DFT results

formula	symmetry	case	method	remark	result	experiment
CuAu-ordered InGaSb2	-	-	PBEsol	doubtful: the k-mesh, or the interpolation on it, may be too coarse	arithmetic mean of the Voigt and Reuss shear moduli 20.40 GPa; Young's modulus E in the Hill approximation 53.44 GPa; polycrystalline Poisson's ratio ν (Hill average) 0.310; calculated Vickers hardness (empirical relation) 3.080 GPa; polycrystalline P-wave velocity 3.626 km/s; shear sound speed (polycrystalline) 1.903 km/s	-
WSe3	P4/ncc, No. 130	-	TPSS	doubtful: it includes the strain energy of another functional's geometry	ΔE_f -0.04 eV/atom	-
K2CuSb	Cmcm, No. 63	-	HSE06	-	calculated min. direct gap 2.042 eV	-
SnGe	I-4m2, No. 119	uniaxial [110] strain of +2.4%	GFN1-xTB (tight binding)	-	energy relative to the unstrained structure 3.673 meV per atom; uniaxial normal stress (compression negative) 2.354 GPa	-
HfTiSiGeO8	Imm2, No. 44	-	PBEsol	-	ΔE_f -2.77 eV/atom	-
Si4C3Ge	Amm2	-	SevenNet-0 (machine-learned potential)	-	volume 12.7 Å³ per atom	-
Al4P2AsSb	Pmm2	-1% biaxial strain in the (010) plane	PBEsol	-	lowest optical-branch frequency at the BZ center (negative for an imaginary mode) 66.05 cm^-1	-
Pd4Co2Si3	Amm2, No. 38	ferromagnetic	r²SCAN	-	magnetization M 0.22 μB per atom	-
AgCuZn2	P4/mmm	-	PBE	-	unit-cell edge length a 3.018 Å; cell length c 6.418 Å; mass density 8.584 g/cc; average nearest-neighbor distance 2.622 Å	-
CuPdNiGa	F-43m, No. 216	pressurized to 5 GPa	LDA	-	volume 11.8 Å³ per atom	-
Ga3AlP4	P3m1	-	r²SCAN	-	hole eff. mass (directional harmonic avg.) 0.311 m₀	-
LaZnSb2	P4/nmm, No. 129	-	LDA	-	volume 24.9 Å³ per atom	-
TiW4Ru5	P4/mmm, No. 123	biaxially strained by +2.4% in the (001) plane	revTPSS	doubtful	energy relative to the unstrained structure 21.33 meV per atom	-
SrAu2ZrSe4	Imm2	-	PET-OMAD-S (machine-learned potential)	-	ΔE_f -0.74 eV/atom	-
Na2MnCl4	Pbam	spins alternating (010) planes	PBE0	-	calculated min. direct gap 5.976 eV; largest atomic spin magnetic moment 4.588 μ_B	-
ZrTa4C5	R-3m, No. 166	-	PBEsol	-	DOS within ~0.2 eV of E_F 0.281 states/eV per atom	-
FeNiGe2	Pmc21, No. 26	-	PBE	-	ΔE_f -0.18 eV/atom	-
HfTaMoC3	P-3m1	P-3m1 order with 0% unlike pairs	PBEsol	-	volume 11.1 Å³ per atom	-
K2TaNbO6	Fm-3m, No. 225	-	r²SCAN	-	volume 12.9 Å³ per atom	-
defect chalcopyrite CdGa2Se4	I-4, No. 82	-	HSE06@PBE	-	calculated min. direct gap 2.106 eV	smallest direct gap = 2.5 eV (photoconductivity)
ZnIr	Pm-3m, No. 221	-	PBEsol	-	calculated band gap 0.00 eV	-
monoclinic HfO2	P21/c	-	MACE-MPA-0 (machine-learned potential)	-	total energy with respect to the Pca21 structure -24.62 meV per atom	-
Ge2STe	P4/mmm, No. 123	-	PBE	-	volume 24.0 Å³ per atom	-
Ag2TaNbO6	R-3, No. 148	-	PBEsol	-	bulk elastic modulus 195 GPa	-
TiSiO4	C2221	on the lattice of GeSiO4	RPBE	-	electron band mass 2.62 m₀	-
Th2N2S	I4/mmm	-	SevenNet-0+D3(BJ) (machine-learned potential)	-	volume 19.5 Å³ per atom	-
CdCuZnTe3	Imm2, No. 44	uniaxial [010] strain of +1%	PBEsol	-	calculated band gap 0.00 eV	-
Mg3SeTe2	P3m1, No. 156	-	PBE	without LO-TO splitting	highest Γ-point phonon frequency 293 cm^-1	-
InAl6PAs6	Imm2, No. 44	same cell size and shape as GaAl6PAs6	WC	-	electron band mass 0.36 m₀	-
LaRuFe2O6	R3	-	PET-OMat-S (machine-learned potential)	-	lowest optical-branch frequency at the BZ center (negative for an imaginary mode) 84.27 cm^-1	-
NiCuAl2	P4/mmm	+1.5% biaxial strain in the (001) plane	PBE	-	(001) out-of-plane strain -1.962 %	-
CdHgSSe	P3m1	-1% biaxial strain in the (0001) plane	PBE0	-	calculated band gap 1.21 eV	-